Calculated properties

β-MoSi2, P_i defect / HSE06 / distance from the P atom to its nearest neighbour, Si (charge -1) 2.10 Å
α-Si3N4 [P31c], P on N's site, on the 6c site with 3 Si neighbours at a mean 1.73 Å / r2SCAN / distance from the P atom to its nearest neighbour, Si (charge -2) 2.06 Å / displacement of the P atom from the lattice site (charge -2) 0.49 Å